{"compound": "diamond-cubic Ge", "system": "H interstitial defect (H_{i}), at the measured lattice, charge 0, spin 1/2, about D3d symmetry, nucleus: Ge with 4 Ge at 2.45 Å, 6.95 Å from the atom with the most spin, mean of 6 alike", "method": "HSE06 hybrid DFT", "remark": "this charge is never the stable one; probably depends on the cell's size; the isotropic part lacks core polarization", "isotropic ⁷³Ge hyperfine coupling a [MHz]": -3.32, "axial ⁷³Ge hyperfine coupling b (A∥ = a + 2b) [MHz]": -0.04}